Simulation summary

r2SCAN meta-GGA gives Rh2GeP [#26] an interband ε2 (0.5 eV) of 3.0, an interband ε2 (0.75 eV) of 5.3, an interband ε2 (1 eV) of 9.4, an interband ε2 (1.25 eV) of 13, an interband ε2 (1.5 eV) of 18 and an interband ε2 (2 eV) of 17.